DFT results

DFT (PBEsol) gives substitutional chromium on the copper site in copper dialuminide (I4/mcm, tetragonal) (remark: not checked against measurements; it's magnetic in only some functionals) a relative formation energy of Cr (most stable site = 0) under extreme Cu-rich conditions, at which a native defect forms at no energy cost of 0.50 eV, a relative formation energy of Cr (most stable site = 0) under extreme Al-rich conditions, at which a native defect forms at no energy cost of 0.00 eV and an E_f − E_f,min for Cr sites at mid-range chemical potentials of 0.00 eV.